Computed values

Formula  Symmetry  Method  Result
C₁₂H₁₂O₇  P1̄  r2SCAN+SOC  valence spin splitting 0.00 meV; valence spin splitting coefficient α 0.00 eV Å; conduction spin splitting 0.00 meV; conduction spin splitting coefficient α 0.00 eV Å
Sr2ZnSbO6  P21/c  r2SCAN meta-GGA  states at Fermi level with spin-orbit coupling 0.54 per eV per atom